Simulation summary

wurtzite GaN (P63mc), F on N's site, charge +1, spin 1/2, about Cs symmetry, nucleus: Ga with 4 N at 1.94 to 1.95 Å, 3.13 Å from the atom with the most spin, mean of 2 alike / r2SCAN on HSE06 geometries (remark: this charge is never the stable one) / ⁶⁹Ga quadrupolar coupling constant CQ: -3.29 MHz / spin density integrated over the atom's Voronoi cell: 0.009 electrons
β-Ga2O3 (C2/m), N on O's site next to a vacancy of O, charge +2, spin 1/2, on the O site with 4 Ga at a mean 2.01 Å and the O site with 3 Ga at a mean 1.87 Å, about C1 symmetry, nucleus: Ga with 3 O at 1.83 to 1.87 Å and 1 N at 1.90 Å, 1.9 Å from the atom with the most spin / PBEsol on HSE06 geometries / ⁶⁹Ga quadrupolar coupling constant CQ: 13.0 MHz / spin density integrated over the atom's Voronoi cell: 0.000 electrons
IGZO (P2/m), pair made of antisite Zn on the Ga sublattice and antisite Zn on the Ga sublattice (ZnGa–ZnGa), Ga and Zn ordered in rows, charge -1, spin 1/2, about Cs symmetry, nucleus: Ga with 5 O at 1.88 to 2.03 Å, 4.0 Å from the atom with the most spin, mean of 2 alike / r2SCAN on HSE06 geometries / ⁶⁹Ga quadrupolar coupling constant CQ: -3.36 MHz / spin density integrated over the atom's Voronoi cell: 0.000 electrons